Calculated properties

- AuCa2Sb [Fm-3m, No. 225], Ge dopant on a Sb site (Ge_Sb), in the growth regime where the defect forms most readily: r²SCAN+rVV10 with HSE06 band edges midgap formation energy 0.18 eV
- lithium azide [C2/m, No. 12], O dopant on a N site (O_N), Wyckoff 4i, x = 0.38, y = 0, z = 0.26, at equilibrium with the decomposition phases: r²SCAN with HSE06 band edges midgap formation energy 3.46 eV
- Cu2HgSnTe2Se2 [C2], N on Se's site, in the growth that favours it most: r²SCAN+rVV10 with HSE06 band edges midgap formation energy 2.95 eV
- Zn2BaSi2O7 [Cmcm, No. 63], P dopant on a Si site (P_Si), in the growth regime where the defect forms most readily: r²SCAN with HSE06 band edges midgap formation energy -0.08 eV
- CoBO3 [R-3c, No. 167], O vacancy (V_O), in equilibrium with the competing phases the host would decompose into: r²SCAN with HSE06 band edges midgap formation energy 3.57 eV
- zinc-blende GeSi [F-43m], Ge on Si's site, in the growth that favours it most: r²SCAN with HSE06 band edges midgap formation energy -0.05 eV
- ScY3O6 [Ia-3, No. 206], O vacancy (V_O), in the growth regime where the defect forms most readily: r²SCAN with HSE06 band edges midgap formation energy -1.38 eV
- AgNa4F5 [Immm, No. 71], Cd dopant on an Ag site (Cd_Ag), in the growth regime where the defect forms most readily: r²SCAN with HSE06 band edges (remark: further charges may be stable) midgap formation energy 1.78 eV